Simulation summary

Compound; Space group; Case; Method; Remark; net spin within the atom's Voronoi cell [electrons]
monoclinic hafnium(IV) oxide; -; lanthanum–vacancy complex (La_Hf–Va_O), charge -2, spin 1/2, on the O site with 3 Hf at a mean 2.08 Å, about C1 symmetry, nucleus: Hf with 7 O at 2.10 to 2.24 Å, 3.27 Å from the atom with the most spin; r2SCAN on HSE06 geometries; -; 0.118
diamond cubic Si; Fd-3m; Zn on Si's site next to a vacancy of Si, charge -2, spin 1, about C3v symmetry, nucleus: Si with 4 Si at 2.35 to 2.37 Å, 2.37 Å from the atom with the most spin, mean of 6 alike; r2SCAN on HSE06 geometries; -; 0.039
β-Si3N4; P63/m; P on N's site, charge -1, spin 1/2, on the N site with 3 Si at a mean 1.74 Å, about C1 symmetry, nucleus: N with 3 Si at 1.70 to 1.75 Å, 1.75 Å from the atom with the most spin; r2SCAN on HSE06 geometries; this charge is never the stable one; 0.095
3C-carborundum; -; carbon–silicon divacancy (Va_C–Va_Si), 3C polytype, charge +1, spin 3/2, about C3v symmetry, nucleus: Si with 4 C at 1.88 to 1.89 Å, 4.61 Å from the atom with the most spin, mean of 3 alike; DD-PBE0 on HSE06 geometries; "a state with opposed spins is lower; not HSE06's ground state"; 0.007
alpha-quartz silicon(IV) oxide; -; substitutional aluminum impurity at the silicon site, charge 0, spin 1/2, about C1 symmetry, nucleus: Si with 4 O at 1.60 to 1.62 Å, 3.56 Å from the atom with the most spin; DD-PBE0 on HSE06 geometries; HSE06, which gave the structure, may spread the hole too far; 0.000
monoclinic zirconium(IV) oxide; P2_1/c; substitutional lanthanum impurity at the zirconium site, charge 0, spin 1/2, about C1 symmetry, nucleus: La with 7 O at 2.25 to 2.44 Å, part of the defect, 2.37 Å from the atom with the most spin; PBEsol on HSE06 geometries; a lower, rearranged state exists; 0.027
InGaZnO4; P2/m; interstitial Ga, Ga and Zn ordered in rows, charge +2, spin 1/2, about Cs symmetry, nucleus: Zn with 5 O at 1.93 to 2.14 Å, 4.81 Å from the atom with the most spin, mean of 2 alike; r2SCAN on HSE06 geometries; this charge is never the stable one; 0.006